| crystal | symmetry | system | functional | remark | result |
|---|---|---|---|---|---|
| Ti3RuCoCu | P4mm | - | DFT-PBEsol | - | volume 13.6 Å³/atom |
| YScN2 | P3m1 | - | PET-OMat-S (machine-learned potential) | - | volume 13.1 Å³/atom |
| ZnWS4 | P2/c | - | rVV10 | - | E_form -0.53 eV per atom |
| SrMgNI | P-3m1 | - | PET-MAD-S 1.6 (machine-learned potential) | - | elastic tensor component C44 22.16 GPa; Poisson's ratio (Hill) 0.289; longitudinal wave velocity of the polycrystalline aggregate 4.354 km s⁻¹; polycrystalline shear wave velocity 2.373 km s⁻¹; ΘD (elastic) 281.2 K |
| BaSrW2O8 | I-4 | - | DFT-PBEsol | - | orientationally averaged effective hole mass (harmonic average) 2.561 m₀; polycrystalline shear modulus in the Voigt-Reuss-Hill approximation 28.32 GPa; isotropic Young's modulus in the Voigt–Reuss–Hill (VRH) scheme 74.40 GPa; maximum phonon frequency at Γ (simulation cell) 916.9 1/cm; alloy formation enthalpy from the I41/a parent compounds BaWO4 and SrWO4 8.141 meV per atom; Poisson's ratio (Hill) 0.313 |
| HfW3S6Te2 | P3m1 | - | HSE06+D3(BJ) | - | E_form -0.87 eV per atom |
| ScAlN2 | P4/mmm | +1.6% biaxial strain in the (001) plane | DFT-r2SCAN | - | lowest Γ-point phonon frequency excluding acoustic modes (imaginary reported as negative) -61.31 1/cm |
| Ag3BiS4 | I-42m | - | MS1 | - | E_form 0.01 eV per atom |
| Al4N3P | Pm | - | DFT-PBEsol | - | bulk modulus K 153 GPa |
| AgPbSeF | P4/nmm | - | DFT-HSE06 | doubtful: it includes the strain energy of another functional's geometry | E_form -1.11 eV per atom |
| Mo2SSeTe2 | R3m | +2.4% biaxial strain in the (0001) plane | r2SCAN+rVV10 | - | a-axis lattice constant 3.471 angstrom; lattice parameter c 39.40 angstrom; volumetric mass density 6.761 g/cc; mean nearest-neighbour distance 2.580 angstrom; shortest bond length from Se to its first coordination sphere 2.554 angstrom; distance from selenium to the furthest atom in its first coordination sphere 2.554 angstrom |
| Ag2CdGeTe2Se2 | C2 | +0.75% biaxial strain in the (100) plane | DFT (LDA) | doubtful: the gap is so narrow that the bands may be crossed or inverted | computed Eg^dir 0.029 eV |
| Cs2ThCl4IBr | Cm | - | DFT-HSE06 | - | computed Eg 5.22 eV |
| TiGe | P213 | on the lattice of CrGe | DFT-PBEsol | - | mean nearest-neighbour distance 2.470 angstrom; average nearest-neighbor distance at the 13-coordinate Ti site 2.691 angstrom |
| WMoIrCo | Pmmm | +2.4% biaxial strain in the (001) plane | DFT (LDA) | - | density of states N(E) averaged over approximately EF ± 0.2 eV 0.550 states/eV per atom; mean Fermi velocity ⟨vF⟩ 5.719 10⁵ m/s; energy relative to the unstrained structure 25.95 meV per atom; mean in-plane stress σ∥ (positive = tensile) 12.71 GPa |
| Zr2SiGe | Pmn2_1 | - | AM05 | doubtful: it includes the strain energy of another functional's geometry | E_form -0.96 eV per atom |